formula  symmetry  functional  remark  alloy formation enthalpy from the Pnma parent compounds ZrPtGe and ZrPdGe [meV/atom]
Zr2PdPtGe2  Pmc21  WC  doubtful: it includes the strain energy of another functional's geometry  -5.277